First-principles data

## single Na atom on free-standing ML 1T-ZrS2 with a top-bottom S vacancy pair at the shortest possible separation
HSE06+rVV10 on r2SCAN+rVV10 geometries results
remark: not checked against measurements; the empty opening is metastable
ΔE‡ for passage through the sheet, relative to the landing site: 1.97 eV

## gas-phase dissociative electron attachment e⁻ + Zn(vinyl)2 → Zn(vinyl) + C2H3⁻
B2GP-PLYP-D3(BJ)//ωB97X-D3(BJ) results
remark: not checked against measurements
thermochemical threshold at 0 K: 2.90 eV

## ordered Hf0.5Zr0.5O2 [Cmmm], La substituting for Zr (LaZr)
HSE06 hybrid DFT results
d_NN(La–O) at q = +1: 2.22 Å
La off-site displacement, q = +1: 0.58 Å
d_NN(La–O) at q = -1: 2.30 Å
La off-site displacement, q = -1: 0.15 Å

## amorphous In-Ga-Zn-O (In:Ga:Zn = 2:1:2), O atom (bonded to 3 In and 1 Ga; 2.63 Å from the defect) at an O vacancy holding two H (charge +2; as one H on metal and a hydroxyl; the missing O was bonded to 2 In and 2 Zn; nearest metals In at 2.2 Å, In at 2.6 Å, Zn at 2.7 Å, Zn at 3.0 Å and In at 3.8 Å)
r2SCAN meta-GGA results
remark: such values missed their lab check; a learned potential made the glass; the structure isn't a minimum in HSE06
¹⁷O quadrupole coupling C_Q (eQV_zz/h): 2.86 MHz
electric-field-gradient (EFG) asymmetry η: 0.69

## amorphous SiO2 with 4.1 OH per nm², Mo atom (in C12H31MoN4; bonded to 4 N, and to O of the surface) of reacted Mo(NtBu)2(NMe2)2 (turned into C12H31MoN4 (with H from the slab, on O)), coverage 0.34 per nm²
PBEsol ΔSCF on r2SCAN+rVV10 geometries results
remark: its lab check passed, but had no case like this; one small patch, and a learned potential made the glass; the surface is metastable, as it has a lower form; its calibration, in a metal, may not carry over; other products may be lower; less sure for a transition metal in a compound
BE(Mo 3d5/2) relative to E_vac of the surface prior to adsorption (single-line experimental calibration): 235.41 eV

## H atom adsorbed on bare AlN(10-10), coverage of 1.08 nm⁻²
r2SCAN+rVV10 results
remark: not checked against measurements
E_ads (negative for stable adsorption): -2.60 eV
E_ad referenced to 0.5 H2: -0.27 eV

## •N≡Ga3 center near the SiO2 interface with polar GaN surfaces, 0.9 Å into the GaN from interface 2, the N face, (000-1), of GaN against SiO2, total charge 0, reaction: N• + H2 → N-H + H
HSE06 hybrid DFT results
remark: one path at one site in one model; not checked against measurements
energy of the reaction-path starting point relative to the neutral dangling bond and H2 at infinite separation: 0.04 eV
final-state energy, E_FS, with the bare neutral dangling bond and H2 in the gas phase as the energy zero: -0.43 eV
E(separated products) − E(separated reactants): -0.44 eV

## CNb [Fm-3m], cleavage on the (211) plane, a cut that shares one atomic plane's atoms between the two sides, with C outermost on one side and Nb on the other
r2SCAN meta-GGA results
remark: r2SCAN probably overstates the clean faces' magnetism; this cut was chosen for its relaxed work, and a flat one may break fewer bonds
maximum atomic moment m_max at a rigid cleavage opening of 3.6 Å: 0.28 μ_B
max. atomic magnetic moment (rigid cleavage, fully separated): 0.36 μ_B

## gaseous MoOFCl⁻, doublet, anion of: chlorofluorooxomolybdenum
ωB97X-D3(BJ) results
harm. freq. (mode 1/6, ascending): 123 cm-1
harm. freq. (mode 2/6, ascending): 163 cm-1
harm. freq. (mode 3/6, ascending): 205 cm-1
harm. freq. (mode 4/6, ascending): 350 cm-1
harm. freq. (mode 5/6, ascending): 568 cm-1
harm. freq. (mode 6/6, ascending): 1040 cm-1

## gas-phase reaction Te(NEtMe)2 + NH3 → Te(NH2)(NEtMe) + HNEtMe
PBE0-D3(BJ) results
imaginary frequency of the transition state (absolute value): 810 cm-1
breaking N-H bond length in the transition state: 1.422 Å
breaking Te-N bond length in the transition state: 2.202 Å
d_TS(N-H), forming bond: 1.170 Å
d_TS(Te-N), forming bond: 2.386 Å

## the gas-phase dissociation GaH2(SMe)⁻ → GaH2⁻ + SMe
ωB97M-V//ωB97X-D3(BJ) results
remark: not checked against measurements
dissociation energy D_0: 2.70 eV

## clean, flat face-centered cubic Cu(111) surface, (1×1) surface cell
r2SCAN + Boltzmann transport results
remark: this method missed its lab check
diffusivity of surface scattering, 1 - p (0 if perfectly specular): 0.197
surface-scattering contribution to the resistivity–thickness product per surface, thick-film limit: 2.30 μΩ cm nm
surface diffuseness 1 − p of the unrelaxed structure (0 = fully specular): 0.197
dρ/d(1/t) per surface in the thick-film limit for specularity parameter p = 0: 11.66 μΩ cm nm

## WH2Cl⁻(g) → WHCl(g) + H⁻(g)
ωB97M-V//ωB97X-D3(BJ) results
remark: not checked against measurements
dissociation energy D_0: 3.74 eV

## amorphous In-Ga-Zn oxide (In:Ga:Zn = 1:2:1), O atom (bonded to 1 Ga and 2 Zn; 2.43 Å from the defect) at an O vacancy holding one H (charge -1; as H on metal; the missing O was bonded to 1 In, 2 Ga and 1 Zn; nearest metals Ga at 1.6 Å, In at 1.8 Å, Ga at 2.1 Å, Zn at 2.6 Å and Zn at 3.6 Å)
r2SCAN meta-GGA results
remark: not checked against measurements; a learned potential made the glass; metals trap two of the electrons, and in HSE06 such forms are almost never as stable as charge +1; without the cell's charged background, about 0.2 eV higher per unit of positive charge; with the core hole its sign may differ
O 1s XPS binding energy shift (initial-state approximation) referenced to the mean of all O sites in the defect-free film: -0.42 eV
initial-state chemical shift of the O 1s XPS binding energy from the same atom's defect-free value: -0.05 eV

## zinc-blende GeSi [F-43m], interstitial Ru
r2SCAN with HSE06 band edges results
remark: a lower state may be missing; less sure for a partly filled d or f shell
charge-state transition level (+/0) referenced to the VBM: 0.16 eV
donor ionization energy (+/0): 0.94 eV

## cleavage of hydrogen from surface-bound SiHCl2, with SiCl2 and H both staying adsorbed, on Mo3Si(110) terminated by silicon
optB88-vdW//rev-vdW-DF2 results
remark: the same calculation in rev-vdW-DF2 missed its lab check
activation barrier relative to the adsorbed reactant: 0.45 eV

## Hf-site Co in free-standing 1T-HfS2 single layer
rev-vdW-DF2 results
remark: such values missed their lab check
charge-state transition level (2+/+) referenced to the VBM: -0.49 eV
charge-state transition level (2+/+) under the CBM: 1.71 eV
ε(+2/+1) vs. vacuum: -7.01 eV
charge-state transition level (-/2-) referenced to the VBM: 2.07 eV
charge-state transition level (-/2-) under the CBM: -0.85 eV
ε(-1/-2) vs. vacuum: -4.45 eV

## surface reaction Co(CH2CHCH2)(CO)3_ads → Co(CH2CHCH2)(CO)2_ads + CO_ads on CoSi2(111), Si termination
optB88-vdW//rev-vdW-DF2 results
remark: the same calculation in rev-vdW-DF2 missed its lab check
E_TS relative to the gas-phase reactant: -0.26 eV

## B–O scission by H3PO4(aq) + H3O⁺(aq) in borosilicate glass modeled as the B(OH)2–OSi(OH)3 cluster, explicit solvation by 3 extra waters, 1 molar etchant in preassociated form, associative channel
ωB97M-V/C-PCM//B3LYP-D4 results
remark: this method missed its lab check; the change with temperature is unreliable
log10 of the Eyring rate constant per bond (s⁻¹) at 80 °C and 1 M preassociated etchant: 2.0
log10 of the Eyring rate constant per bond (s⁻¹) at 160 °C and 1 M preassociated etchant: 2.0

## Si2Ti [Fddd], randomly placed P atoms on Si sites, concentration 18% on the silicon sublattice, 11.9 per 100 sites overall, frozen ions, orientationally averaged
PBEsol + Kubo-Greenwood results
remark: not checked against measurements; over 15% unsure, as the sampled cells differ; the extrapolation to zero broadening is over 20% unsure
ρ_0: 16.9 μΩ cm
residual resistivity per unit defect concentration: 1.4 μΩ cm per % of sites

## initially bare C-type (bixbyite) In2O3(111) after HF adsorption to a surface coverage of 3.4 per square nanometer, reaction HF(g) → HF(surface, split or whole), surface unit cell of 1.78 nm²
HSE06//r2SCAN+rVV10 results
remark: not checked against measurements; a rebuilt layer, which a real surface needn't reach
coverage-averaged reaction energy, 0 → this coverage: -1.43 eV
mean reaction energy between 1.7 nm⁻² and this coverage: -1.13 eV

## amorphous Si3N4 with 4.3 NH2 and 4.3 NH per nm², reaction N-H* + Ru(tmm)(CO)3 → N-Ru(CO)3(tmm·H)* (Ru(tmm)(CO)3 = tricarbonyl(trimethylenemethane)ruthenium) at a full inhibitor layer of acetic acid (bound by AcOH + NH2* → C2H3O2* + NH3; 4.3 per nm²), less one molecule per cell,, 1.16 nm² cell, gas at 10 Pa
transition-state theory on ωB97M-V//r2SCAN+rVV10 results
remark: not checked against measurements; from a constrained structure, not a true saddle; its edge-sharing tetrahedra may be unusually reactive; one patch of a glass that a learned potential made; the product can fall back, so it assumes a further step that takes 1 s; the slab has a lower form; the true top may be higher; with estimated vibrations
log10 of the net rate per site in s⁻¹ at 150 °C, ignoring competing reactions: -17.2
log10 of the net rate per site in s⁻¹ at 250 °C, ignoring competing reactions: -16.5
log10 of the net rate per site in s⁻¹ at 350 °C, ignoring competing reactions: -16.0

## free-standing SnO monolayer with Sn at the O site
r2SCAN+rVV10 + SOC results
remark: the same atoms are lower as another defect; such values missed their lab check
charge-state transition level (+/0) referenced to the VBM: 1.00 eV
donor ionization energy (+/0): 2.40 eV
ε(+1/0) vs. vacuum: -4.86 eV
acceptor ionization energy (0/-): 2.11 eV
charge-state transition level (0/-) under the CBM: 1.30 eV
ε(0/-1) vs. vacuum: -3.75 eV

## gas-phase reaction Co(EtCp)2 → Co(EtCp)(CH3) + cyclo[C(CH2)CHCHCHCH]
transition-state theory on ωB97M-V//PBE0-D3(BJ) with Lindemann falloff results
remark: this method missed its lab check on main-group rates; a ground state's spin is unsure; a bond opens before this saddle, over an unknown barrier; the products need a change of spin
log10 of the upper limit to the rate constant in s⁻¹ at 300 °C in 100 Pa of N2: -10.4